DFT results

[r²SCAN] TaNbTiN3 in Amm2: formation energy = -1.4 eV/atom
[WC] LiPt in Pm-3m (remark: doubtful: it includes the strain energy of another functional's geometry): formation energy = -0.4 eV/atom
[RPBE] Fe2Co3Cu3 in P-4m2 (remark: doubtful: it includes the strain energy of another functional's geometry): formation energy = 0.1 eV/atom
[DFT-LDA] GaAl6P7 in R3m (remark: doubtful: it includes the strain energy of another functional's geometry): formation energy = -0.6 eV/atom
[DFT-LDA] AgCuPdSn in F-43m: formation energy = -0.1 eV/atom
[r²SCAN] Tl2BiSbS4 in C2/m (remark: doubtful: it includes the strain energy of another functional's geometry): formation energy = -0.4 eV/atom
[GGA-PBE] Zr2Co12AlSn11 in P-6m2: formation energy = -0.1 eV/atom
[GGA-PBEsol] InGaSe3 in I4/mcm: formation energy = -0.1 eV/atom
[PET-OMAD-S (machine-learned potential)] SnBiSbTe4 in I-4m2: formation energy = -0.1 eV/atom
[LAK] NaBiTe2 in I4_1/amd (remark: doubtful: it includes the strain energy of another functional's geometry): formation energy = -0.5 eV/atom
[vdW-DF-cx] Cd3Sn2MgS6 in P4mm (remark: doubtful: it includes the strain energy of another functional's geometry): formation energy = -0.6 eV/atom
[PET-OMat-S (machine-learned potential)] Mn3Fe5 in Im-3m: formation energy = 0.1 eV/atom